| crystal | space group | case | method | remark | result |
|---|---|---|---|---|---|
| niobium diboride | P6/mmm | K at the Nb position | PBEsol on r²SCAN geometries | not checked against measurements | defect formation energy of dissolved K, chemical potentials fixed by bulk K and bulk Nb 5.36 eV |
| Ta4N5 | I4/m | Pt at the N position, lowest-energy inequivalent site, rich limits bounded by the elemental phases or spontaneous vacancy formation, competing compounds not considered | PBEsol on r²SCAN geometries | not checked against measurements | Pt impurity formation energy in the Ta-rich limit, referenced to bulk Pt 1.63 eV; Pt impurity formation energy in the N-rich limit, referenced to bulk Pt 3.90 eV |
| divanadium nitride | P-31m | Hf at the vanadium position | RPBE on r²SCAN geometries | not checked against measurements | defect formation energy of dissolved Hf, chemical potentials fixed by bulk Hf and bulk V 0.38 eV |
| an extra La atom in amorphous SiOₓ with x = 1.75 | - | charge +3, Fermi level at mid-gap, mean over cells' lowest sites | r²SCAN+rVV10 on r²SCAN geometries | not checked against measurements; the glass is a bond-switching model | formation energy in the La-rich limit (bulk La reference) 1.72 eV; solution energy relative to an isolated La atom -2.50 eV |